r²SCAN run on tetragonal NiAcLaO4 in I4mm finished: atomic volume = 14 Å^3/atom
GGA-PBE run on tetragonal Ni2MgY2 in P4/mbm finished: formation energy = -0.4 eV/atom
r²SCAN+D4 run on tetragonal GaLiTe2 in P41212 finished: total magnetic moment per atom = 0.0 Bohr magnetons per atom
r²SCAN run on tetragonal Rh2YB2C in I4/mmm finished: ρ = 7.42 g/cm3, formation energy with respect to competing phases = -4 meV/atom, atomisation energy per atom = 6.51 eV/atom, DOS(E_F) = 0.33 per eV per atom
r²SCAN+U run on orthorhombic Fe2Co2Sr5O11 in Aea2 finished: formation energy = -2.3 eV/atom
HSE run on YAuTe2 in Pmn21 finished: calculated E_g = 0.9 eV
r²SCAN run on BaLa4Bi4Te in I4/mmm finished: formation energy = -1.4 eV/atom
r²SCAN fit to orders, Monte Carlo run on cubic ReTiBa2O6 in Fm-3m, transition: Néel finished: antiferromagnetic ordering temperature T_N by total-energy mapping = 139 K
r²SCAN+rVV10 run on rhombohedral InSc2CsSe4 in R-3m finished: ρ = 5.06 g/cm3, atomisation energy per atom = 4.44 eV/atom
r²SCAN run on stannite-type ZnCu2GeTe4 finished: atomic volume = 27 Å^3/atom
vdW-DF3-opt2 run on orthorhombic SrIBr in Pnma finished: formation energy = -2.0 eV/atom
r²SCAN+U run on orthorhombic CrCsO2 in Fdd2 finished: ρ = 4.94 g/cm3, DOS(E_F) = 0.07 per eV per atom